{"formula": "Cu2InAlS2TeSe", "sg": "P1", "case": "2 + 2 superlattice", "xc": "DFT-PBEsol", "formation energy [eV atom⁻¹]": -0.50}
{"formula": "Pd2B", "sg": "I4/mcm", "xc": "DFT-HSE06", "formation energy [eV atom⁻¹]": -0.18}
{"formula": "Cr4Ga", "sg": "I4/m", "xc": "DFT-r2SCAN", "formation energy [eV atom⁻¹]": 0.20}
{"formula": "As2Ga3In3P4", "sg": "C222", "case": "1 + 1 superlattice", "xc": "DFT-PBEsol", "formation energy [eV atom⁻¹]": -0.26}